{"formula": "HfZrTi6Mn4", "sg": "I4/mmm", "case": "at 5 GPa", "xc": "r2SCAN+rVV10+SOC", "remark": "doubtful: the average over energy may be far from the value at the Fermi level itself, and can even change the other way", "near-Fermi-level density of states (DOS, window half-width ≈ 0.4 eV) [states/eV per atom]": 1.080}
{"formula": "Sn2RhNiLa", "sg": "No. 129", "case": "biaxially strained by -3% in the (001) plane", "xc": "GGA-PBEsol", "calculated energy band gap [eV]": 0.00}
{"formula": "MnCo2B4", "sg": "Immm", "xc": "PET-OMat-S (machine-learned potential)", "remark": "without LO-TO splitting", "maximum zone-center phonon frequency (no LO-TO splitting) [cm-1]": 908}
{"formula": "AlScBaO4", "sg": "No. 74", "xc": "HSE", "calculated smallest direct gap [eV]": 4.677}
{"formula": "PbWS2Se2", "sg": "No. 156", "xc": "SCAN", "remark": "doubtful: it includes the strain energy of another functional's geometry", "ΔEf [eV/atom]": -0.04}
{"formula": "Mo2SSe3", "sg": "No. 31", "xc": "GFN1-xTB (tight binding)", "remark": "doubtful: it relaxed to a cell whose proportions differ from the given one's by over 8%", "volume [Å³/atom]": 19.6}
{"formula": "MgK2GeS4", "sg": "No. 121", "xc": "PET-MAD-S 1.6 (machine-learned potential)", "modulus of rigidity (Hill average) [GPa]": 16.57, "Young's modulus (Voigt–Reuss–Hill average) [GPa]": 41.71, "C11 [GPa]": 52.43, "C12 [GPa]": 12.94, "C13 [GPa]": 10.57, "C33 [GPa]": 93.76}
{"formula": "RuCoBr6", "sg": "No. 12", "xc": "LDA", "near-Fermi-level density of states (DOS, window half-width ≈ 0.2 eV) [states/eV per atom]": 1.132, "spin polarization around the Fermi energy [%]": -63.69, "maximum site-projected spin moment [μB]": 1.241}
{"formula": "Pt7Ge", "sg": "No. 225", "xc": "GFN1-xTB (tight binding)", "C11 [GPa]": 170.1, "C12 [GPa]": 152.6, "C44 [GPa]": -9.28}
{"formula": "In5As3S3", "sg": "Pmm2", "case": "+3.6% biaxial strain in the (010) plane, other dimensions held", "xc": "PBE0", "calculated smallest direct gap [eV]": 1.491}
{"formula": "RbNaPb2Bi2", "sg": "P3m1", "xc": "r2SCAN+SOC", "calculated energy band gap [eV]": 0.00}
{"formula": "CaNi3CuB", "sg": "P6/mmm", "xc": "GGA-PBEsol", "calculated energy band gap [eV]": 0.00}
{"formula": "XeC2O4F2", "sg": "C2/m", "case": "-3% biaxial strain in the (100) plane", "xc": "rVV10", "lowest zone-centre optic mode frequency (negative when imaginary) [cm-1]": 49.76}
{"formula": "AlGa2In2Sb5", "sg": "No. 20", "xc": "PET-OMat-S (machine-learned potential)", "volume [Å³/atom]": 32.6}
{"formula": "IrCuZnGa", "sg": "I-4m2", "xc": "TASK", "near-Fermi-level density of states (DOS, window half-width ≈ 0.2 eV) [states/eV per atom]": 0.272, "avg. Fermi velocity vF [10⁵ m/s]": 8.196}
{"formula": "Mg7PbS6Se2", "sg": "No. 156", "xc": "PBEsol+D3(BJ)", "calculated energy band gap [eV]": 1.48}
{"formula": "CrTa7", "sg": "No. 12", "xc": "PET-OMat-S (machine-learned potential)", "volume [Å³/atom]": 17.5}
{"formula": "Ta4CoFe3", "sg": "P4/mmm", "xc": "HSE", "calculated energy band gap [eV]": 0.00}
{"formula": "Mn3Si", "sg": "Fm-3m", "case": "+0.5% uniaxial strain along [111]", "xc": "v2-sregTM", "magnetization M [μB/atom]": 0.75}
{"formula": "Cd3Hg2S3Te2", "sg": "I-4m2", "case": "+2.4% uniaxial strain along [001], other dimensions held", "xc": "GGA-PBEsol", "E_strained − E_unstrained [meV/atom]": 2.692, "axial stress under uniaxial loading (tensile positive) [GPa]": 1.413}
{"formula": "FeSbO4 (iron antimonate)", "sg": "No. 5", "xc": "PBEsol+DMFT", "maximum long-time d-shell magnetic moment in the paramagnetic phase [μB]": 4.631, "largest instantaneous d-shell magnetic moment [μB]": 4.667}
{"formula": "C14H24Sn2", "sg": "C2/m", "xc": "G0W0+BSE", "binding energy Eb of the lowest-energy direct exciton [eV]": 2.392, "lowest bright exciton energy [eV]": 6.623, "BSE refractive index at 589 nm": 1.631}
{"formula": "CdCu2Sr2O2Se2", "sg": "No. 139", "xc": "GGA-PBEsol", "volume [Å³/atom]": 17.8}
{"formula": "InSbSeTe2", "sg": "No. 160", "case": "under 2 GPa", "xc": "r2SCAN+D3(BJ)", "median optical excitation energy [eV]": 2.200}